## W2Fe3Al2 [R3m], substitutional Co on the Fe site (site 3 of 3), 1 in 12
DFT (r2SCAN) results
remark: doubtful
substitution energy: -0.2 eV

## ordered Hf0.8Zr0.2SSe [P3m1], substitutional I on the Se site (site 4 of 5), 1 in 15
TASK results
remark: doubtful: the moment doesn't fit the electron count, so bands are partly filled on this k-mesh
net spin moment of the cell: 0.768 μB
largest spin moment on one atom: 0.155 μB

## CoNiCu3 [Cm]
DFT (PBEsol) results
longitudinal speed of sound in a polycrystal: 5.639 km/s
transverse speed of sound in a polycrystal: 2.896 km/s
elastic Debye temperature: 435.6 K

## ScAgZn2 [F-43m], neutral Zn vacancy (next to 4 Sc and 4 Zn), 32-atom cell, from the pure elements
vdW-DF3-opt1 results
remark: doubtful: it includes the strain energy of another functional's geometry
formation energy: 1.0 eV

## TiPt4Ni3Si8 [Pm]
DFT (r2SCAN) results
lattice constant a: 5.977 Å
lattice constant b: 3.487 Å
lattice constant c: 10.81 Å

## Ta2GaC MAX phase, substitutional Zr on the Ta site, 1 in 16
hybrid DFT (HSE06) results
substitution energy: -0.6 eV

## Tl2CdGeSe4 [I-42m]
hybrid DFT (HSE06) results
calculated smallest direct gap: 1.272 eV
lab value: band gap 1.71 eV (tetragonal)

## CaRhBi (100) [Pnma], 14.6 Å film
hybrid DFT (HSE06) results
density of states within about 0.2 eV of the Fermi level: 0.390 states/eV per atom

## FeNi7 [P4/mmm], neutral Fe antisite on the Ni site (site 3 of 3), 32-atom cell
DFT (r2SCAN) results
density of states within about 0.4 eV of the Fermi level: 0.860 states/eV per atom
spin polarisation near the Fermi level: -67.29 %
net spin moment of the cell: 34.29 μB
largest spin moment on one atom: 3.167 μB

## AcCN2F [P21/m]
DFT (PBEsol) results
volume: 14 Å³/atom

## Hf5TiN6 [R32]
HISS results
density of states within about 0.4 eV of the Fermi level: 0.211 states/eV per atom

## Ca9Bi3N2 [P-3m1], neutral N vacancy, 28-atom cell
BLYP results
density of states within about 0.4 eV of the Fermi level: 0.544 states/eV per atom

## V2Ni13 [P-1], (001) surface, 12.3 Å film
DFT (r2SCAN) results
work function: 4.6 eV

## BaIr (11-20) [P63/mmc], 7.9 Å film
r2SCAN+SOC results
remark: doubtful
density of states within about 0.2 eV of the Fermi level: 0.575 states/eV per atom

## NbV4Pt5 [P4/mmm]
r2SCAN+SOC results
density of states within about 0.2 eV of the Fermi level: 0.616 states/eV per atom

## Mg2NbRh4In [P4/mmm], neutral Rh vacancy, 32-atom cell
DFT (PBEsol) results
density of states within about 0.4 eV of the Fermi level: 0.388 states/eV per atom

## AgHgF6 [P-1], neutral F self-interstitial, 32-atom cell, from the pure elements
r2SCAN+SOC results
remark: doubtful: it includes the strain energy of another functional's geometry
formation energy: 0.4 eV

## ScCr2Ga4 (101) [I4/mmm], 7.8 Å film
r2SCAN+rVV10 results
remark: doubtful: the cells may be in different spin or electronic states, so their differences needn't come from the stated change
magnetic moment: 0.9 μB/atom

## Ca2IrPdZn [Imm2]
PET-MAD-S 1.6 (machine-learned potential) results
volume: 21 Å³/atom

## ordered Mg0.25Cd0.5Zn0.25Se [Pm], neutral Zn vacancy, 32-atom cell, from the pure elements
DFT (PBEsol) results
formation energy: 3.5 eV

## BaPbCu2Te4 [Imma]
DFT (PBEsol) results
remark: doubtful: the cell and its end members may not have kept one structure
energy of mixing from BaCuTe2 and PbCuTe2 in the P4/nmm structure: -6.130 meV/atom

## IrNiO4 [I41md]
DFT (r2SCAN) results
density of states within about 0.4 eV of the Fermi level: 0.453 states/eV per atom
spin polarisation near the Fermi level: 15.73 %
largest spin moment on one atom: 1.093 μB

## IrRhGa8Al2 [I422]
DFT (r2SCAN) results
transverse speed of sound in a polycrystal: 2.081 km/s
elastic Debye temperature: 273.9 K

## Ti5Sb3 (101) [I4/mcm], 12.0 Å film
PET-OMat-S (machine-learned potential) results
surface energy: 0.9 J/m2

## TaMo3S4Se4 [P1], As substituting for Se (site 3 of 4), 1 in 8
r2SCAN+D3(BJ) results
lattice constant a: 3.286 Å
lattice constant b: 5.688 Å
lattice constant c: 12.90 Å
mean distance from the doped site to its 3 nearest neighbours: 2.526 Å
change in volume per atom: -0.908 %

## MnBiNbO5 [P1], substitutional Sb on the Bi site, 1 in 4
TASK results
net spin moment of the cell: 0.000 μB
largest spin moment on one atom: 4.629 μB

## Pb2Sn2S3Se [R-3m], (10-10) surface, 3.6 Å film
DFT (PBEsol) results
ionization potential: 4.4 eV

## SnPt2S2Se4 [C2/m], neutral Sn-on-Pt antisite, 27-atom cell, from the pure elements
hybrid DFT (HSE06) results
remark: doubtful: it includes the strain energy of another functional's geometry
formation energy: 0.4 eV

## FePd5, (010) surface slab, about 11 Å thick
WC results
calculated band gap: 0.0 eV

## TlGeSbBr6 [P312], neutral O interstitial, 27-atom cell, from the pure elements
MACE-MPA-0+D3(BJ) (machine-learned potential) results
formation energy: 1.5 eV

## PdPtPTe3 [C2/m]
optB88-vdW results
remark: doubtful: it includes the strain energy of another functional's geometry
energy of mixing from Pd2PTe3 and Pt2PTe3 in the P-3m1 structure: 5.716 meV/atom

## LaY2Ni4Zn2 [C2/m]
SevenNet-0 (machine-learned potential) results
formation energy: -0.4 eV/atom